With HSE06 on r²SCAN geometries, we obtain for gold interstitial in amorphous HfSiO₄ (averaged over cells with only the lowest-energy site of each counted) (remark: not checked against measurements; a learned potential made the glass) a transition level above valence band (+3/+2) of 0.86 eV, a transition level above valence band (+2/+1) of 1.18 eV and a transition level above valence band (+1/-1) of 3.53 eV.
With HSE, we obtain for the complex formed by substitutional C and substitutional S in diamond cubic elemental silicon (Fd3̄m, no. 227) (ground-state configuration in each charge state) a transition level above valence band (+1/0) of 0.41 eV, a pressure coefficient of the transition level's height above the valence band (+1/0) of -13 meV/GPa and a pressure coefficient of the transition level's depth below the conduction band (+1/0) of -4 meV/GPa.
With HISS, we obtain for the complex formed by Al on the Hf site and Al on the Hf site in monoclinic hafnium(IV) oxide (total magnetization (μB): 1 for q = -1, 0 for q = -2, metastable minimum for q = -1) (remark: one charge is never the lowest (negative U); this method missed its lab check) a transition level above valence band (-1/-2) of 1.56 eV and a transition level below conduction band (-1/-2) of 5.01 eV.
With HSE, we obtain for Cr on the Al site in ordered AlSb₀.₇₅As₀.₂₅ (P4̄3m, no. 215) (ordered phase of the alloy) (remark: spin-orbit coupling matters here, and is left out; less sure for a partly filled d or f shell; this method missed its lab check) a transition level above valence band (0/-1) of 0.70 eV and a transition level below conduction band (0/-1) of 0.72 eV.
Calculations on the complex formed by C on the O site and a Cu interstitial in α-quartz silicon(IV) oxide (P3₂21, no. 154) (ground-state configuration in each charge state) with DD-r²SCAN (remark: the spin is unsure; not checked against measurements) yield a transition level above valence band (+1/0) of 5.04 eV, a pressure coefficient of the transition level's height above the valence band (+1/0) of 56 meV/GPa and a pressure coefficient of the transition level's depth below the conduction band (+1/0) of 73 meV/GPa.
Calculations on the complex formed by Zn on the Ga site and a Ga vacancy in ZB gallium monoarsenide (net magnetization 1 μB (q = -1), 0 μB (q = -2)) with HISS (remark: the same atoms are lower as another defect; the spin is unsure; the pair isn't bound at some charges; this method missed its lab check) yield a transition level above valence band (-1/-2) of 0.69 eV and a transition level below conduction band (-1/-2) of 1.02 eV.
With HSE, we obtain for a Si interstitial in trigonal tellurium (remark: an unsure finite-size correction; a lower state may be missing; spin-orbit coupling matters here, and is left out; a charge may not be stable; this method missed its lab check) a transition level above valence band (+2/+1) of 0.15 eV, a transition level below conduction band (+2/+1) of 0.47 eV, a transition level above valence band (+1/0) of 0.23 eV and a transition level below conduction band (+1/0) of 0.38 eV.
Calculations on Pb on Cd's site in zinc-blende CdTe (F-43m) with DD-RSH-CAM (remark: spin-orbit coupling matters here, and is left out; a charge may not be stable) yield a transition level above valence band (+2/+1) of 0.28 eV and a transition level below conduction band (+2/+1) of 1.69 eV.
With r²SCAN, we obtain for the complex formed by Be on the Ga site and Cl on the O site in β-gallium sesquioxide (C2/m, no. 12) (ground-state configuration in each charge state) (remark: one charge would lose its carrier to a band; not checked against measurements) a transition level above valence band (+1/0) of -0.09 eV, a pressure coefficient of the transition level's height above the valence band (+1/0) of -10 meV/GPa and a pressure coefficient of the transition level's depth below the conduction band (+1/0) of 55 meV/GPa.
With r²SCAN, we obtain for yttrium interstitial in amorphous SiOCN with 11% hydrogen (averaged over cells with only the lowest-energy site of each counted) (remark: not checked against measurements; the glass is a bond-switching model) a transition level above valence band (+3/+1) of 0.98 eV.
Calculations on interstitial Pt in ferroelectric LiNbO3 (R3c) with r²SCAN with HSE06 band edges (remark: a lower state may be missing; spin-orbit coupling matters here, and is left out; less sure for a partly filled d or f shell; an unsure finite-size correction; the carriers may be the host's own; a charge may not be stable; the host's gap is unsure; the guest may have taken a host atom's site) yield a transition level above valence band (+6/+5) of 0.63 eV and a transition level below conduction band (+6/+5) of 4.40 eV.
With DD-RSH-CAM, we obtain for C on Zn's site in zinc-blende ZnS (F-43m) a transition level above valence band (+2/+1) of 1.02 eV, a transition level below conduction band (+2/+1) of 3.07 eV, a transition level above valence band (+1/-1) of 2.67 eV and a transition level below conduction band (+1/-1) of 1.42 eV.
Calculations on interstitial K in wurtzite CdS (P63mc) with r²SCAN+rVV10 with HSE06 band edges + a hydrogenic model with r²SCAN's band mass (remark: a lower state may be missing) yield a transition level above valence band (+1/0) of 2.20 eV and a transition level below conduction band (+1/0) of 0.03 eV.
With r²SCAN+rVV10 with HSE06 band edges, we obtain for Nb on the Sb site in orthorhombic diantimony trisulfide (Wyckoff 4c, CN = 5 (S), d_avg = 2.70 Å) (remark: less sure for a partly filled d or f shell) a transition level above valence band (+2/+1) of 1.09 eV, a transition level below conduction band (+2/+1) of 0.73 eV, a transition level above valence band (+1/0) of 1.33 eV, a transition level below conduction band (+1/0) of 0.49 eV, a transition level above valence band (0/-2) of 1.44 eV and a transition level below conduction band (0/-2) of 0.39 eV.
Calculations on Mn on the Al site in alpha-aluminum(III) oxide (net magnetization 3 μB (q = +1), 4 μB (q = 0)) with r²SCAN (remark: this method missed its lab check) yield a transition level above valence band (+1/0) of 2.48 eV and a transition level below conduction band (+1/0) of 4.67 eV.
With r²SCAN with HSE06 band edges, we obtain for Rh on the Si site in silicon carbodiimide nitride (Si₂CN₄) (Aea2, no. 41) (remark: less sure for a partly filled d or f shell; a charge may not be stable; the carriers may be the host's own; the host's gap may be too narrow) a transition level above valence band (+2/+1) of 0.04 eV and a transition level below conduction band (+2/+1) of 5.73 eV.
Calculations on interstitial N in Al2SbAs (P-4m2) (an ordered alloy) with G₀W₀@r²SCAN + r²SCAN+rVV10 relaxation energies (remark: a lower state may be missing; spin-orbit coupling matters here, and is left out; a charge may not be stable; not converged with the cell's size; not checked against measurements) yield a transition level above valence band (-2/-3) of 1.20 eV.
With r²SCAN+rVV10 with HSE06 band edges, we obtain for Au on the Mo site in orthorhombic molybdic anhydride (remark: spin-orbit coupling matters here, and is left out; less sure for a partly filled d or f shell; a charge may not be stable; an unsure finite-size correction; the carriers may be the host's own; the host's gap is unsure) a transition level above valence band (-4/-5) of 3.18 eV and a transition level below conduction band (-4/-5) of 0.06 eV.
Calculations on the complex formed by Al on the Si site and Ge on the Si site in 4H-carborundum (hh configuration (hexagonal Si site + hexagonal Si site), total magnetic moment 1 μB for q = 0 and 0 μB for q = -1) with DD-r²SCAN (remark: the pair isn't bound at some charges) yield a transition level above valence band (0/-1) of 0.30 eV and a transition level below conduction band (0/-1) of 3.20 eV.
Calculations on Au on the Al site in ordered AlSb₀.₁₂₅As₀.₈₇₅ (F4̄3m, no. 216) (ordered alloy, 16e Wyckoff site, mixed As3Sb1 coordination shell, average bond length 2.49 Å) with HSE (remark: spin-orbit coupling matters here, and is left out; less sure for a partly filled d or f shell; a charge may not be stable) yield a transition level above valence band (-1/-2) of 1.43 eV and a transition level below conduction band (-1/-2) of 0.23 eV.
With DD-RSH-CAM, we obtain for Cd on the Ba site in tetragonal barium metatitanate (P4mm, no. 99) (remark: the perfect host is probably unstable at 0 K; the carriers may be the host's own; a charge may not be stable) a transition level above valence band (+2/0) of 1.23 eV and a transition level below conduction band (+2/0) of 3.08 eV.
Calculations on C on the Mg site in ordered Mg₀.₂₅Zn₀.₇₅Se (P4̄3m, no. 215) (ordered phase of the alloy) with r²SCAN with HSE06 band edges (remark: a charge may not be stable; the host's gap may be too narrow) yield a transition level above valence band (+1/0) of 1.38 eV, a transition level below conduction band (+1/0) of 1.26 eV, a transition level above valence band (0/-1) of 1.49 eV, a transition level below conduction band (0/-1) of 1.15 eV, a transition level above valence band (-1/-2) of 2.35 eV and a transition level below conduction band (-1/-2) of 0.28 eV.
With r²SCAN, we obtain for the complex formed by Si on the Zn site and an O vacancy in wurtzite zinc monoxide (net magnetization 1 μB (q = +3), 0 μB (q = +2)) (remark: one charge is never the lowest (negative U); the pair isn't bound at some charges; this method missed its lab check) a transition level above valence band (+3/+2) of 0.23 eV and a transition level below conduction band (+3/+2) of 1.03 eV.
Calculations on a Pd interstitial in cubic boron nitride with G₀W₀@r²SCAN + r²SCAN relaxation energies (remark: a lower state may be missing; not converged with the cell's size; less sure for a partly filled d or f shell; an unsure finite-size correction; the host's gap may be too narrow; not checked against measurements) yield a transition level above valence band (+2/0) of 2.67 eV.